According to ωB97M-V//ωB97X-D3(BJ), the gas-phase dissociative electron attachment e⁻ + Ni(allyl)2 → Ni(allyl) + allyl⁻ (remark: not checked against measurements) has a reaction threshold energy from thermochemistry at 0 K of 2.77 eV.